Crystal  Symmetry  Case  Theory  Remark  Result
gaseous V(SMe)4  -  name: tetrakis(methanethiolato)vanadium  PBE0-D3(BJ)//ωB97X-D3(BJ)  not checked against measurements  electron affinity at the fixed neutral geometry 1.72 eV; AEA 2.25 eV; negative-ion vertical detachment energy 2.55 eV
GaAlSb2  P-4m2  Cl on Sb's site, an ordered alloy  HSE06 hybrid DFT  a further charge may be stable  upper limit of the stable charge-state range 2 e
gas-phase protolysis Ni(acac)2 + (CH3)3CNH2 → Ni((CH3)3CNH)(acac) + Hacac  -  Hacac: acetylacetone (enol), acac: acetylacetonate  collision-limit rate theory on r2SCAN-D4//ωB97X-D3(BJ)  the same calculation in ωB97M-V missed its lab check on rates; no saddle was found, and the real rate may be far lower; a ground state's spin is unsure  log10 of an upper limit on the rate constant (cm³ molecule⁻¹ s⁻¹) at 100 °C in the high-pressure limit -23.4; log10 of an upper limit on the rate constant (cm³ molecule⁻¹ s⁻¹) at 200 °C in the high-pressure limit -20.4; log10 of an upper limit on the rate constant (cm³ molecule⁻¹ s⁻¹) at 300 °C in the high-pressure limit -18.4; log10 of an upper limit on the rate constant (cm³ molecule⁻¹ s⁻¹) at 400 °C in the high-pressure limit -17.0
α-cristobalite SiO$_2$(101) with 4.9 single silanols per nm²  -  one impact of a neutral 50 eV Ar atom, incident along the normal, on a line that passes 0.60 Å from H 0.1 Å above the top and 1.31 Å from O 0.3 Å below the top, slab at 0 K  RPBE on r2SCAN geometries  not checked against measurements; a longer run might end differently; the slab is thin for this impact; one trajectory, not a mean  lasting energy change of the relaxed slab holding the Ar and whatever left it, at rest, relative to the untouched slab and the free projectile 7.42 eV